K2Li4BiSb [Pmm2] / DFT-r2SCAN / hole mass (harmonic mean over directions): 0.321 m_e
RbCd4P2Sb [R-3m, No. 166], in the unit cell of RbCd4P2As / DFT-r2SCAN / lowest optical phonon at the zone centre (negative if imaginary): 31.89 cm⁻¹
LaTaSi [P4/nmm, No. 129] / optB86b-vdW / formation energy: -0.52 eV per atom
TaCoRh [C2/m, No. 12], (001) biaxial strain, ε = -0.5% / BEEF-vdW / volume: 14.1 Å³ per atom